{"compound": "N on O's site in amorphous InGaZnO4 of low density (4.75 g/cm³)", "system": "at an O site originally bonded to Ga at 1.82 Å, In at 2.15 Å, In at 2.16 Å, Fermi level at the conduction band minimum, against ½N2 and ½O2", "method": "hybrid DFT (HSE06)", "remark": "a learned potential made the glass; not checked against measurements, and a related check on crystals missed; a single hole may be bound too weakly; one site in one model", "formation energy in charge state 0 [eV]": 4.57}
{"compound": "amorphous SiO₂ film surface with an areal OH density of 4.1/nm²", "system": "reaction O-H* + Ru(C6H6)(chd) → O-Ru(C6H6)(chd·H)* (Ru(C6H6)(chd) = (benzene)(1,3-cyclohexadiene)ruthenium) at a full inhibitor layer of acetic acid (bound by AcOH + OH* → C2H3O2* + H2O; 3.4 per nm²), less one molecule per cell,, surface cell area 1.45 nm²", "method": "rev-vdW-DF2//r²SCAN+rVV10", "remark": "not checked against measurements; a spectator ligand has slipped on or left its metal; an unconfirmed saddle; one patch of a glass that a learned potential made; the slab has a lower form", "apparent activation energy relative to the separated reactants [eV]": 0.97, "surface reaction barrier starting from the adsorbed state [eV]": 1.64, "ΔE_TS = E_TS(with inhibitor) − E_TS(without inhibitor), best site on each surface [eV]": 1.20}
{"compound": "atomic O adsorbed on the clean MgO(100) surface", "system": "coverage of 0.71 nm⁻²", "method": "r²SCAN+rVV10", "E_def,surf [eV]": 0.70, "adsorbate-surface interaction energy E_int at the adsorbed geometry [eV]": -2.87, "adsorption energy contribution from nonlocal vdW correlation [eV]": -0.08, "ZPE change on adsorption [eV]": 0.08, "highest harmonic wavenumber of the adsorbate [1/cm]": 895}
{"compound": "β-Si₃N₄", "system": "Si–vacancy complex (SiN–VN), 3-fold Si-coordinated N site (mean distance 1.73 Å) and 3-fold Si-coordinated N site (mean distance 1.74 Å), total magnetic moment 1 μB for q = +3 and 0 μB for q = +2", "method": "DD-r²SCAN", "remark": "the pair isn't bound at some charges; such barriers missed their lab check, and real ones can be far lower", "classical hole capture barrier at charge +2 from the configuration coordinate diagram [eV]": 0.00, "hole capture barrier from Marcus theory (initial charge state +2) [eV]": 0.00}
{"compound": "clean (1̄11) facet of m-HfO₂", "system": "reaction Hf* + Hacnac(g) → Hf(acnac)* + H* (on O) (acnac = 4-iminopent-2-en-2-olate) at a top Hf atom (originally bonded to 6 O), 1.31 nm² supercell", "method": "r²SCAN+rVV10", "remark": "not checked against measurements", "ΔE_uptake of the ligand [eV]": -2.60}
{"compound": "gaseous MoCp(CO)2", "system": "name: dicarbonyl(cyclopentadienyl)molybdenum", "method": "ωB97M-V//ωB97X-D3(BJ)", "ground-state spin multiplicity (2S + 1)": 2}
{"compound": "gas-phase dissociative ionization e⁻ + SnMe3(OAc) → SnMe3 + OAc⁺ (rearranged) + 2 e⁻", "method": "PBE0-D3(BJ)//ωB97X-D3(BJ)", "remark": "not checked against measurements", "thermochemical onset at 0 K [eV]": 11.80}
{"compound": "rhombohedral Al₂O₃", "space_group": "R3̄c, #167", "system": "corundum phase, under uniaxial tensile stress in the [0001] direction", "method": "DFT (r2SCAN)", "Cauchy stress at 1% tensile strain [GPa]": 4.62, "Cauchy stress at 2.5% tensile strain [GPa]": 11.5, "Cauchy stress at 5% tensile strain [GPa]": 22.5, "Cauchy stress at 7.5% tensile strain [GPa]": 33.1, "Cauchy stress at 10% tensile strain [GPa]": 43.1, "Cauchy stress at 12.5% tensile strain [GPa]": 52.3}
{"compound": "B3 AlSb", "system": "In incorporated on the Al sublattice (InAl), charge state 0, 1×10²⁰ defects per cm³", "method": "PBEsol (partly with r²SCAN force constants) + T-matrix and Boltzmann transport", "remark": "the same calculation in r2SCAN missed its lab check", "mean defect-induced phonon scattering rate at 0.5 THz [ns⁻¹]": 0.058, "mean defect-induced phonon scattering rate at 1 THz [ns⁻¹]": 3.2, "mean defect-induced phonon scattering rate at 1.5 THz [ns⁻¹]": 71, "mean defect-induced phonon scattering rate at 2 THz [ns⁻¹]": 27, "mean defect-induced phonon scattering rate at 3 THz [ns⁻¹]": 7.0}
{"compound": "BI adsorbed on Mo(321)", "method": "optB88-vdW//rev-vdW-DF2", "remark": "the same calculation in rev-vdW-DF2 missed its lab check; some starts fell apart, so it may be short-lived", "E_form (ref. BH₃(g), HI(g), H₂(g)) [eV]": -2.37}
{"compound": "H/Si(111), coverage 10.4 H nm⁻², adsorbed on the clean 2×2 adatom/rest-atom reconstruction", "system": "1.53 nm² supercell", "method": "r²SCAN+rVV10", "remark": "a rebuilt layer, which a real surface needn't reach", "initial-state mean Bader charge of the surface silicon atoms that go on to bond 1 added H [e]": 0.03, "average Bader charge on surface Si atoms with 1 added H, after surface modification [e]": 0.67, "initial mean bond distance to back-bonded Si neighbours, intact bonds, for surface Si that takes up 1 added H [angstrom]": 2.383, "average length of the unbroken Si–Si back bonds after surface modification, for surface Si atoms with 1 added H attached [angstrom]": 2.348}
{"compound": "aqueous cleavage of the Si-O bond of Si(C(CH3)3)(OH)2-OSiH3 (a cluster model of a low-k film or a silane's monolayer) by F⁻", "system": "associative attack at 1 molar etchant, with 3 more water molecules included explicitly", "method": "ωB97M-V/C-PCM//B3LYP-D4", "remark": "this method missed its lab check", "activation free energy at 25 °C (largest rise from the reactants or any earlier minimum) [kJ mol⁻¹]": 80.5, "log₁₀(k_TST/s⁻¹) per bond (25 °C, [etchant] = 1 M)": -1.3}